| Crystal | Space group | System | experiment | Theory | Remark | Result |
|---|---|---|---|---|---|---|
| ordered PbS0.75Se0.25 | Pmmn, orthorhombic | (0 1 0) face, 9.0 Å thick layer | - | MS0 | doubtful: it includes the strain energy of another functional's geometry | E_surf 0.3 J/m^2 |
| In3Sn | Pm-3m, cubic | (1 1 1) face, 10.8 Å thick layer | - | r2SCAN+SOC | - | E_surf 0.4 J/m^2 |
| MgPbSe2 | R3m, rhombohedral | - | - | LDA | doubtful | electron effective mass m* 0.33 m0 |
| InTi3 | - | (10-10)-oriented film, thickness ~10 Å, Al replacing the outermost In atoms | - | r2SCAN | - | density of states N(E) averaged over approximately E_F ± 0.2 eV 1.149 states/eV per atom; degree of spin polarisation around E_F 2.42 %; maximum local spin moment 1.174 μB |
| HgLaPd4 | F-43m, cubic | - | - | HSE06 | doubtful: it includes the strain energy of another functional's geometry | ΔH_f -0.8 eV/atom |
| Rh2O3(II)-type Al2O3 | - | - | Al2O3 (α (corundum), R-3c): band gap = 9.0 eV (approximate value) | SCAN+rVV10 | - | calculated band gap 6.5 eV |
| AuNa3O2 | P42/mnm, tetragonal | - | - | HSE06 | - | calculated band gap 3.1 eV |
| Hf3Zr2C4N | R-3m | - | - | r2SCAN | - | density of states N(E) averaged over approximately E_F ± 0.4 eV 0.158 states/eV per atom |